Calculated properties

formula  space group  case  theory  remark  formation energy [eV]
Sc5N4  R-3m, no. 166  neutral Sc vacancy defect (Vac_Sc) (site 1 of 3), 36-atom cell, N-rich  DFT-LDA  doubtful: it includes the strain energy of another functional's geometry  2.8